{"formula": "Sr2GeO2Se2", "sg": "C2/m", "xc": "MACE-MPA-0 (machine-learned potential)", "ΔE_f [eV atom⁻¹]": -1.86}
{"formula": "cementite-type Cr₃C", "xc": "optB88-vdW", "remark": "doubtful: it includes the strain energy of another functional's geometry", "ΔE_f [eV atom⁻¹]": -0.12}
{"formula": "CsCl-type LaIn", "sg": "Pm-3m", "xc": "BEEF-vdW", "ΔE_f [eV atom⁻¹]": -0.51}
{"formula": "trigonal AlScPt₂Ga₂", "sg": "P3̄m1, trigonal", "xc": "SCAN", "remark": "doubtful: it includes the strain energy of another functional's geometry", "ΔE_f [eV atom⁻¹]": -1.01}
{"formula": "LiAgWO4", "sg": "I-4", "xc": "mBEEF", "ΔE_f [eV atom⁻¹]": -1.95}
{"formula": "rhombohedral CuGaSTe", "sg": "R3m, rhombohedral", "xc": "rev-vdW-DF2", "ΔE_f [eV atom⁻¹]": -0.24}
{"formula": "trigonal Mg₃Cd₃SSe₅", "sg": "P3m1, trigonal", "xc": "PBEsol", "ΔE_f [eV atom⁻¹]": -0.91}
{"formula": "monoclinic Al₂In₆P₂Sb₅As", "sg": "Cm, monoclinic", "xc": "MS-B86bl", "remark": "doubtful: it includes the strain energy of another functional's geometry", "ΔE_f [eV atom⁻¹]": -0.15}
{"formula": "Hf5ZrAlAs2", "sg": "Amm2", "xc": "r2SCAN", "ΔE_f [eV atom⁻¹]": -0.71}
{"formula": "hexagonal NaNbS₂", "sg": "P6̄m2, hexagonal", "xc": "PBEsol", "ΔE_f [eV atom⁻¹]": -1.32}
{"formula": "rhombohedral PtCo₂Ge₄", "sg": "R3̄m, rhombohedral", "xc": "LDA", "remark": "doubtful: it includes the strain energy of another functional's geometry", "ΔE_f [eV atom⁻¹]": -0.33}
{"formula": "orthorhombic Co₂AgRu₄", "sg": "Imm2, orthorhombic", "xc": "SevenNet-0 (machine-learned potential)", "remark": "doubtful: it relaxed to a cell whose proportions differ from the given one's by over 8%", "ΔE_f [eV atom⁻¹]": 0.26}
{"formula": "W2Co3Ni3", "sg": "R32", "xc": "PBEsol", "ΔE_f [eV atom⁻¹]": -0.05}
{"formula": "cubic LiTaPtZn", "sg": "F4̄3m, cubic", "xc": "LDA", "ΔE_f [eV atom⁻¹]": -0.45}
{"formula": "tetragonal Ti₂MoPd", "sg": "P4/mmm, tetragonal", "xc": "optB88-vdW", "ΔE_f [eV atom⁻¹]": -0.46}
{"formula": "cubic Hf₄IrRh₃As₄", "sg": "P4̄3m, cubic", "xc": "PET-OMAD-S+D3(BJ) (machine-learned potential)", "ΔE_f [eV atom⁻¹]": -0.93}
{"formula": "tetragonal Zr₃Ta₃In₂", "sg": "I4mm, tetragonal", "xc": "HSE06", "ΔE_f [eV atom⁻¹]": -0.15}
{"formula": "triclinic Mg₃HgTi₄N₈", "sg": "P1, triclinic", "xc": "r2SCAN", "ΔE_f [eV atom⁻¹]": -1.28}
{"formula": "orthorhombic Sc₆ZrTa", "sg": "Pmm2, orthorhombic", "xc": "r2SCAN", "ΔE_f [eV atom⁻¹]": 0.07}
{"formula": "trigonal Mg₃Zn₃S₄Se₂", "sg": "P3m1, trigonal", "xc": "PET-OMAD-S (machine-learned potential)", "ΔE_f [eV atom⁻¹]": -1.04}
{"formula": "wurtzite-derived Zn₂PN₃", "xc": "PET-OMAD-S (machine-learned potential)", "ΔE_f [eV atom⁻¹]": -0.52}
{"formula": "orthorhombic Mg₄La₄BiSb₃O₂", "sg": "Amm2, orthorhombic", "xc": "optPBE-vdW", "ΔE_f [eV atom⁻¹]": -1.40}
{"formula": "In3AlAs4", "sg": "R-3m", "xc": "MS-B86bl", "remark": "doubtful: it includes the strain energy of another functional's geometry", "ΔE_f [eV atom⁻¹]": -0.08}
{"formula": "tetragonal KBaAgHfS₄", "sg": "P4̄2c, tetragonal", "xc": "HSE06", "ΔE_f [eV atom⁻¹]": -1.43}